| compound | case | method | remark | s-electron gain inside the atomic sphere vs. the same atom with no defect |
|---|---|---|---|---|
| InGaZnO₄ in the amorphous phase | In atom (with a share of the trapped electrons; neighbours O at 2.15, 2.16, 2.27 and 2.43 Å; nearest metal Zn at 2.94 Å; 1.88 Å from the defect) at an O vacancy (charge 0; the missing O was bonded to 1 In and 2 Zn; nearest metals Zn at 1.9 Å, In at 1.9 Å, Zn at 2.3 Å, Ga at 2.8 Å and Ga at 3.0 Å) | DFT (r2SCAN) | a learned potential made the glass | 0.14 |